Crystal; Space group; Case; Method; Calculated band gap E_g [eV]
BaI4 (100); P-1; t_film = 23.0 Å; HSE; 2.4